DFT results

The reaction F* + HfCl4 → Cl* + HfFCl3 on amorphous Al$_{2}$O$_{3}$ slab terminated by 7.2 F per nm² (lateral cell area: 1.11 nm²) was studied in r2SCAN+rVV10 (remark: one patch of a glass that a learned potential made; other bonds change too; the saddle may be that of another motion; the slab has a lower form), where its Bader atomic charge of the Al atom taking part in the reaction, at the transition state equals 2.57 e, its Bader atomic charge of the F atom taking part in the reaction, at the transition state equals -0.74 e, its Bader atomic charge of the Hf atom taking part in the reaction, at the transition state equals 2.51 e and its Bader atomic charge of the Cl atom taking part in the reaction, at the transition state equals -0.80 e.